Compound  Space group  Case  Method  Remark  Result
vanadium silicide VSi2  P6_222  free-standing (0001) nanofilm (thickness 1.9 nm), thickness of 9 atomic planes  PBEsol on rescaled r2SCAN geometries  -  largest atomic moment, m_max 1.04 μ_B; minimum atomic magnetic moment m_min (negative when opposite to the largest moment) -0.01 μ_B; summed site magnetic moments Σm_i per 27-atom cell 2.47 μ_B
Ti  P6_3/mmc  free-standing (0001) nanofilm (thickness 0.93 nm), thickness of 4 atomic planes  RPBE on rescaled r2SCAN geometries  the relaxation wasn't fully converged; functionals differ widely on its moments  largest atomic moment, m_max 0.67 μ_B; minimum atomic magnetic moment m_min (negative when opposite to the largest moment) -0.11 μ_B; summed site magnetic moments Σm_i per 4-atom cell 1.12 μ_B
tantalum arsenide TaAs  I4_1md  free-standing (001) nanofilm (thickness 2.93 nm), 20-atomic-layer slab, asymmetrically terminated, topmost layer Ta  PBEsol on rescaled r2SCAN geometries  -  largest atomic moment, m_max 0.50 μ_B; minimum atomic magnetic moment m_min (negative when opposite to the largest moment) 0.00 μ_B; summed site magnetic moments Σm_i per 20-atom cell 0.52 μ_B
OsSi  Pm-3m  free-standing 1.03 nm thick (100) film, 7 atomic layers, both faces Si-terminated  r²SCAN  magnetic here, unlike the bulk, perhaps spuriously; functionals differ widely on its moments  largest atomic moment, m_max 0.19 μ_B; minimum atomic magnetic moment m_min (negative when opposite to the largest moment) 0.01 μ_B; summed site magnetic moments Σm_i per 7-atom cell 0.78 μ_B
molybdenum silicide MoSi2  I4/mmm  isolated [110] wire in vacuum, 2 nm in diameter,, 106-atom Mo36Si70 repeat unit  RPBE on rescaled r2SCAN geometries  functionals differ widely on its moments; its moments gain little, and may vanish with more k-points  largest atomic moment, m_max 0.15 μ_B; minimum atomic magnetic moment m_min (negative when opposite to the largest moment) -0.01 μ_B; summed site magnetic moments Σm_i per 106-atom cell 0.54 μ_B
Ni  Fm-3m  free-standing (100) nanofilm (thickness 2.94 nm), thickness of 17 atomic planes  GGA-PBEsol  -  largest atomic moment, m_max 0.72 μ_B; minimum atomic magnetic moment m_min (negative when opposite to the largest moment) 0.61 μ_B; summed site magnetic moments Σm_i per 17-atom cell 10.80 μ_B
nickel silicide Ni2Si  Pnma  isolated [100] wire in vacuum, 0.47 nm in diameter,, 8-atom Ni5Si3 repeat unit  r²SCAN  magnetic here, unlike the bulk, perhaps spuriously; functionals differ widely on its moments  largest atomic moment, m_max 0.72 μ_B; minimum atomic magnetic moment m_min (negative when opposite to the largest moment) 0.03 μ_B; summed site magnetic moments Σm_i per 8-atom cell 2.78 μ_B
tungsten carbide WC  P-6m2  isolated [0001] wire in vacuum, 0.43 nm in diameter,, 4-atom W2C2 repeat unit  PBEsol on rescaled r2SCAN geometries  partly reconstructed from the ideal cut; a lower magnetic state may have been missed; another spin state competes  largest atomic moment, m_max 1.01 μ_B; minimum atomic magnetic moment m_min (negative when opposite to the largest moment) -0.74 μ_B; summed site magnetic moments Σm_i per 4-atom cell 0.56 μ_B
Rh  Fm-3m  (111) cleavage through a layer of substitutional W on Rh sites, Γ_W = 4.0 nm⁻² (1 per 4 primitive 2D cells), cell charge q = 0, cleaved between atomic planes spaced by 2.19 Å  r²SCAN  r2SCAN probably overstates the clean faces' magnetism  largest magnetic moment on any atom after rigid separation by 1.4 Å 0.45 μ_B; largest magnetic moment on any atom after rigid separation by 2.2 Å 0.50 μ_B; largest magnetic moment on any atom after complete rigid separation 0.45 μ_B
tantalum silicide Ta2Si  I4/mcm  isolated [100] wire in vacuum, 0.63 nm in diameter,, 12-atom Ta8Si4 repeat unit  r²SCAN  magnetic here, unlike the bulk, perhaps spuriously  largest atomic moment, m_max 0.18 μ_B; minimum atomic magnetic moment m_min (negative when opposite to the largest moment) -0.06 μ_B; summed site magnetic moments Σm_i per 12-atom cell 0.47 μ_B
tantalum phosphide TaP  I4_1md  free-standing (100) nanofilm (thickness 1.83 nm), thickness of 11 atomic planes  PBEsol on rescaled r2SCAN geometries  functionals differ widely on its moments  largest atomic moment, m_max 0.00 μ_B
Co  P63/mmc  cleavage through a sheet of Ir on Co sites in the (0001) plane, 4.78 Ir per nm² or 1 per 4 primitive cells of the plane, neutral cell, cut between atomic planes 1.98 Å apart  GGA-PBEsol  -  largest magnetic moment on any atom after rigid separation by 2.2 Å 1.78 μ_B; largest magnetic moment on any atom after complete rigid separation 1.79 μ_B